{"formula": "Sn3O4F4", "sg": "No. 15", "xc": "r²SCAN+rVV10", "formation energy with respect to competing phases [meV atom⁻¹]": 31}
{"formula": "Mo6BiY11Ba18O54", "sg": "No. 12", "xc": "r²SCAN", "formation energy with respect to competing phases [meV atom⁻¹]": 24}
{"formula": "GaInTe2", "sg": "No. 62", "xc": "r²SCAN+rVV10", "formation energy with respect to competing phases [meV atom⁻¹]": 12}
{"formula": "Sr3Ge2Sb4", "sg": "No. 14", "xc": "r²SCAN", "formation energy with respect to competing phases [meV atom⁻¹]": 30}
{"formula": "Ba10O26P6", "sg": "No. 2", "xc": "r²SCAN", "formation energy with respect to competing phases [meV atom⁻¹]": 13}
{"formula": "Hf2N2Po", "sg": "No. 14", "xc": "r²SCAN", "remark": "with spin-orbit coupling", "formation energy with respect to competing phases [meV atom⁻¹]": 84}
{"formula": "RbY2Sc2Hf2B10O2", "sg": "P-6m2", "xc": "r²SCAN", "formation energy with respect to competing phases [meV atom⁻¹]": 132, "N(E_F) [per eV per atom]": 0.19}
{"formula": "Ni2TiRe2TeO14", "sg": "P3", "xc": "r²SCAN+U+rVV10", "formation energy with respect to competing phases [meV atom⁻¹]": 34}